Calculated properties

h-boron nitride (P6$_3$/mmc), Mg on the B site neighboring the H interstitial ($\mathrm{Mg_{B}}$–$\mathrm{H_{i}}$), at the measured lattice, charge -1, spin 1/2, about Cs symmetry, nucleus: B with 3 N at 1.48 to 1.51 Å, with the most spin; DD-PBE0 on HSE06 geometries (remark: this charge is never the stable one); isotropic component of the boron-11 hyperfine interaction: 78.0 MHz; A$_{dip}$(¹¹B) (A∥ = A$_{iso}$ + 2A_dip): 26.2 MHz; e²qQ/h for ¹¹B: 0.97 MHz; N↑ − N↓ in the atom's Voronoi cell: 0.406 electrons